Compound & System & Functional & Remark & Result \\
\hline
Li/In co-substituted wurtzite ZnO with cation-site fractions of 25% Li and 25% In & no applied stress, one SQS realization with cell contents Zn24Li12In12O48, uniformly poled (one domain) & GGA-PBEsol & not checked against measurements; the gap is narrow, which makes responses unsure & piezoelectric modulus e33 1.74 C/m2; piezoelectric modulus e31 -0.66 C/m2; piezoelectric modulus e15 -0.52 C/m2; e31,f -1.88 C/m2 \\
w-AlN & iridium substitutional on aluminum, growth conditions chosen to minimise the dopant's formation energy, chemical potentials of 0 eV (Ir) and -2.23 eV (Al) referenced to the elements & r2SCAN with HSE06 band edges & an unsure finite-size correction; not checked against measurements & defect formation energy of the +3 charge state for EF at the valence band edge 1.77 eV; defect formation energy of the -3 charge state for EF at the valence band edge 18.36 eV; defect formation energy of the -4 charge state for EF at the valence band edge 23.91 eV \\